First-principles data

formula & case & method & remark & result \\
\hline
amorphous-phase La$_2$O$_3$ & reaction La-O + H2 → La-H + H-O of one molecule with one La-O bond, at one representative 2.86 Å La–O bond, attacked La coordinated by 8 O, leaving O by 4 La at 92°, 93° and 159° to that bond & PBE0-D3(BJ) on r2SCAN+rVV10 geometries & a learned potential made the glass; the molecule falls apart with no barrier & theoretical zone-centre energy gap of the cell at the product geometry 5.25 eV \\
amorphous-phase Ta$_3$N$_5$ & reaction Ta-N + HBr → Ta-Br + H-N of one molecule with one Ta-N bond, for one 2.06 Å Ta–N bond chosen for its low-energy transition state, attacked Ta coordinated by 6 N, leaving N by 3 Ta, Ta–N–Ta angles 103° and 119° to that bond & PBE0-D3(BJ) on r2SCAN+rVV10 geometries & a learned potential made the glass; the molecule falls apart with no barrier; the attacked bond doesn't fully break & theoretical zone-centre energy gap of the cell at the product geometry 2.99 eV \\
amorphous-phase Al$_2$SiO$_5$ & reaction Si-O + H2 → Si-H + H-O of one molecule with one Si-O bond, at a representative 1.64 Å Si–O bond, with the attacked Si coordinated by 4 O, and the leaving O by 1 Si and 2 Al at 128° and 132° to that bond & r2SCAN+rVV10 & a learned potential made the glass & theoretical gamma-point energy gap of the simulation cell before exposure to the molecule 4.53 eV; theoretical band gap E$_g$ of the simulation cell (Γ point, pre-reactive complex) 4.65 eV; theoretical supercell bandgap at the Γ point in the transition state 4.64 eV; theoretical zone-centre energy gap of the cell at the product geometry 4.66 eV \\
borophosphosilicate glass (BPSG) with 3 B and 2 P atoms per 14 Si atoms (Si$_{28}$B$_6$P$_4$O$_{75}$ cell) & reaction Si-O + H2S → Si-SH + H-O of one molecule with one Si-O bond, one typical bond, r = 1.62 Å, θ(Si–O–Si) = 143°, nearest neighbors of attacked Si: 4 O, of leaving O: 2 Si & PBE0-D3(BJ) on r2SCAN+rVV10 geometries & the glass is a bond-switching model & theoretical gamma-point energy gap of the simulation cell before exposure to the molecule 7.73 eV; theoretical band gap E$_g$ of the simulation cell (Γ point, pre-reactive complex) 6.17 eV; theoretical supercell bandgap at the Γ point in the transition state 6.40 eV; theoretical zone-centre energy gap of the cell at the product geometry 6.69 eV \\
amorphous SiBCN with 8% H (modelled as Si28B24N54C8H10) & reaction B-N + HBr → B-Br + H-N of one molecule with one B-N bond, at one 1.44 Å bond picked as typical, with the attacked B bonded to 2 N and 1 C, and the leaving N to 1 H and 2 B at angles of 104° and 114° to the bond & PBE0-D3(BJ) on r2SCAN+rVV10 geometries & the glass is a bond-switching model; this glass's gap and easiest reactions may be those of defects; the molecule splits at another bond first & theoretical zone-centre energy gap of the cell at the product geometry 4.49 eV \\
amorphous GeSe & reaction Ge-Ge + H2 → Ge-H + H-Ge of one molecule with one Ge-Ge bond, at one 2.72 Å bond picked as typical, with the attacked Ge bonded to 2 Se and 1 Ge, and the leaving Ge to 2 Se and 2 Ge at angles of 114°, 115° and 127° to the bond & PBE0-D3(BJ) on r2SCAN+rVV10 geometries & a learned potential made the glass & theoretical gamma-point energy gap of the simulation cell before exposure to the molecule 1.99 eV; theoretical band gap E$_g$ of the simulation cell (Γ point, pre-reactive complex) 2.02 eV; theoretical supercell bandgap at the Γ point in the transition state 2.16 eV; theoretical zone-centre energy gap of the cell at the product geometry 2.10 eV \\
amorphous SiCN:H with a hydrogen content of 21 at.% (simulation cell Si$_{46}$N$_{32}$C$_{26}$H$_{28}$) & reaction Si-N + H2 → Si-H + H-N of one molecule with one Si-N bond, single representative site, d(Si–N) = 1.74 Å, attacked Si coordination: 2 N + 2 C, leaving N coordination: 3 Si, ∠Si–N–Si = 90° and 129° to the breaking bond & r2SCAN+rVV10 & the glass is a bond-switching model; this glass's gap and easiest reactions may be those of defects; the attacked bond doesn't fully break & theoretical zone-centre energy gap of the cell at the product geometry 1.77 eV \\
amorphous Zr2Al2O7 & reaction Zr-O + H2 → Zr-H + H-O of one molecule with one Zr-O bond, at one 2.12 Å bond picked for a low transition state, with the attacked Zr bonded to 6 O, and the leaving O to 2 Al and 1 Zr at angles of 108° and 130° to the bond & PBE0-D3(BJ) on r2SCAN+rVV10 geometries & a learned potential made the glass & theoretical gamma-point energy gap of the simulation cell before exposure to the molecule 6.20 eV; theoretical band gap E$_g$ of the simulation cell (Γ point, pre-reactive complex) 6.19 eV \\
amorphous-phase ZnSnO$_3$ & reaction Sn-O + HF → Sn-F + H-O of one molecule with one Sn-O bond, at a representative 2.04 Å Sn–O bond, with the attacked Sn coordinated by 6 O, and the leaving O by 2 Sn and 1 Zn at 127° and 128° to that bond & PBE0-D3(BJ) on r2SCAN+rVV10 geometries & a learned potential made the glass & theoretical gamma-point energy gap of the simulation cell before exposure to the molecule 3.13 eV \\
amorphous-phase LaAlO$_3$ & reaction La-O + H2 → La-H + H-O of one molecule with one La-O bond, reaction at one typical 2.64 Å bond, where the attacked La has 7 O ligands and the departing O binds 2 Al and 1 La at 92° and 113° to that bond & PBE0-D3(BJ) on r2SCAN+rVV10 geometries & a learned potential made the glass & theoretical gamma-point energy gap of the simulation cell before exposure to the molecule 5.87 eV; theoretical band gap E$_g$ of the simulation cell (Γ point, pre-reactive complex) 5.91 eV \\
a-SiOₓ (x = 1.5, Si$_{44}$O$_{66}$ model) & reaction Si-O + NH3 → Si-NH2 + H-O of one molecule with one Si-O bond, one typical bond, r = 1.61 Å, θ(Si–O–Si) = 165°, nearest neighbors of attacked Si: 4 O, of leaving O: 2 Si & PBE0-D3(BJ) on r2SCAN+rVV10 geometries & the glass is a bond-switching model & theoretical gamma-point energy gap of the simulation cell before exposure to the molecule 4.58 eV; theoretical band gap E$_g$ of the simulation cell (Γ point, pre-reactive complex) 4.31 eV; theoretical supercell bandgap at the Γ point in the transition state 4.55 eV; theoretical zone-centre energy gap of the cell at the product geometry 4.40 eV \\
amorphous-phase La$_2$Si$_2$O$_7$ & reaction Si-O + HCl → Si-Cl + H-O of one molecule with one Si-O bond, at one 1.63 Å bond picked for a low product, with the attacked Si bonded to 4 O, and the leaving O to 1 Si and 3 La at angles of 86°, 89° and 155° to the bond & PBE0-D3(BJ) on r2SCAN+rVV10 geometries & a learned potential made the glass; the molecule falls apart with no barrier & theoretical zone-centre energy gap of the cell at the product geometry 6.83 eV \\
amorphous-phase InGaZnO$_4$ & reaction Ga-O + H2O → Ga-OH + H-O of one molecule with one Ga-O bond, at one 1.84 Å bond picked for a low transition state and for a low product, with the attacked Ga bonded to 4 O, and the leaving O to 2 Ga and 1 Zn at angles of 111° and 123° to the bond & PBE0-D3(BJ) on r2SCAN+rVV10 geometries & a learned potential made the glass & theoretical gamma-point energy gap of the simulation cell before exposure to the molecule 3.34 eV \\
amorphous-phase TiO$_2$ & reaction Ti-O + HCl → Ti-Cl + H-O of one molecule with one Ti-O bond, for one 1.92 Å Ti–O bond chosen for its low-energy transition state, attacked Ti coordinated by 5 O, leaving O by 3 Ti, Ti–O–Ti angles 101° and 131° to that bond & PBE0-D3(BJ) on r2SCAN+rVV10 geometries & a learned potential made the glass; the attacked bond doesn't fully break & theoretical supercell bandgap at the Γ point in the transition state 4.75 eV; theoretical zone-centre energy gap of the cell at the product geometry 4.75 eV \\
non-crystalline sp² BN & reaction B-N + HCl → B-Cl + H-N of one molecule with one B-N bond, a single typical 1.47 Å bond between the attacked B (bound to 3 N) and the leaving N (bound to 3 B, angles to the bond 110° and 122°) & PBE0-D3(BJ) on r2SCAN+rVV10 geometries & the glass is a bond-switching model & theoretical gamma-point energy gap of the simulation cell before exposure to the molecule 4.21 eV \\
amorphous-phase MgAl$_2$O$_4$ & reaction Mg-O + HF → Mg-F + H-O of one molecule with one Mg-O bond, reacting bond 2.12 Å, picked for a low product, attacked Mg CN(O) = 5, leaving O CN = 1 Al + 3 Mg, angles to the bond 83°/88°/128° & PBE0-D3(BJ) on r2SCAN+rVV10 geometries & a learned potential made the glass & theoretical gamma-point energy gap of the simulation cell before exposure to the molecule 6.06 eV \\
P2O5-SiO2 glass with an atomic ratio Si:P of 8:1 (model composition Si$_{32}$P$_4$O$_{74}$) & reaction P=O + H2 → P(H)-OH of one molecule with one P=O bond, at one representative 1.45 Å bond, attacked P with P–O bond lengths of 1.45, 1.57, 1.58 and 1.58 Å, double-bonded O bound to 1 P & PBE0-D3(BJ) on r2SCAN+rVV10 geometries & the glass is a bond-switching model & theoretical gamma-point energy gap of the simulation cell before exposure to the molecule 7.51 eV; theoretical band gap E$_g$ of the simulation cell (Γ point, pre-reactive complex) 7.59 eV; theoretical supercell bandgap at the Γ point in the transition state 6.62 eV; theoretical zone-centre energy gap of the cell at the product geometry 7.37 eV \\
densified SiO$_2$ glass & reaction Si-O + NH3 → Si-NH2 + H-O of one molecule with one Si-O bond, one typical bond, r = 1.62 Å, θ(Si–O–Si) = 125°, nearest neighbors of attacked Si: 4 O, of leaving O: 2 Si & PBE0-D3(BJ) on r2SCAN+rVV10 geometries & the glass is a bond-switching model & theoretical gamma-point energy gap of the simulation cell before exposure to the molecule 8.25 eV; theoretical band gap E$_g$ of the simulation cell (Γ point, pre-reactive complex) 7.48 eV; theoretical zone-centre energy gap of the cell at the product geometry 7.53 eV \\
amorphous CaMgSi2O6 & reaction Mg-O + HF → Mg-F + H-O of one molecule with one Mg-O bond, at one 1.97 Å bond picked as typical, with the attacked Mg bonded to 4 O, and the leaving O to 1 Si and 2 Mg at angles of 112° and 125° to the bond & PBE0-D3(BJ) on r2SCAN+rVV10 geometries & a learned potential made the glass; the molecule falls apart with no barrier; the attacked bond doesn't fully break & theoretical zone-centre energy gap of the cell at the product geometry 6.62 eV \\
amorphous C$_{96}$H$_{54}$ (a-C:H, [H] = 36 at.%) & reaction C=C + HBr → C(Br)-CH of one molecule with one C=C bond, at one 1.37 Å bond picked for a low product, with the attacked C bonded to 1 H and 2 C, and the double bond's other C to 3 C at angles of 108° and 127° to the bond & PBE0-D3(BJ) on r2SCAN+rVV10 geometries & the glass is a bond-switching model & theoretical gamma-point energy gap of the simulation cell before exposure to the molecule 3.67 eV; theoretical zone-centre energy gap of the cell at the product geometry 3.60 eV \\
amorphous-phase Hf$_2$Si$_2$O$_5$N$_2$ & reaction Si-O + NH3 → Si-NH2 + H-O of one molecule with one Si-O bond, reacting bond Si–O, d = 1.61 Å, one site picked for a low TS, attacked Si: 3 O, 1 N neighbours, leaving O: 1 Si, 1 Hf neighbours at 166° to the bond & PBE0-D3(BJ) on r2SCAN+rVV10 geometries & a learned potential made the glass; the highest of 2 saddles; the attacked bond doesn't fully break; a higher saddle may lie on the way & theoretical supercell bandgap at the Γ point in the transition state 4.87 eV \\
amorphous Si2N2O & reaction Si-O + H2S → Si-SH + H-O of one molecule with one Si-O bond, at one 1.64 Å bond picked as typical, with the attacked Si bonded to 1 O and 3 N, and the leaving O to 2 Si at an angle of 133° to the bond & PBE0-D3(BJ) on r2SCAN+rVV10 geometries & a learned potential made the glass; the attacked bond doesn't fully break & theoretical supercell bandgap at the Γ point in the transition state 5.06 eV; theoretical zone-centre energy gap of the cell at the product geometry 5.03 eV \\
amorphous Si4O5N2 & reaction Si-O + HBr → Si-Br + H-O of one molecule with one Si-O bond, at one 1.66 Å bond picked as typical, with the attacked Si bonded to 3 O and 1 N, and the leaving O to 2 Si at an angle of 93° to the bond & PBE0-D3(BJ) on r2SCAN+rVV10 geometries & a learned potential made the glass; the attacked bond doesn't fully break & theoretical supercell bandgap at the Γ point in the transition state 5.85 eV; theoretical zone-centre energy gap of the cell at the product geometry 5.82 eV \\
amorphous La2Hf2O7 & reaction Hf-O + NH3 → Hf-NH2 + H-O of one molecule with one Hf-O bond, at one 1.99 Å bond picked for a low product, with the attacked Hf bonded to 5 O, and the leaving O to 2 Hf and 2 La at angles of 95°, 124° and 127° to the bond & PBE0-D3(BJ) on r2SCAN+rVV10 geometries & a learned potential made the glass; the attacked bond doesn't fully break; a higher saddle may lie on the way & theoretical supercell bandgap at the Γ point in the transition state 6.00 eV \\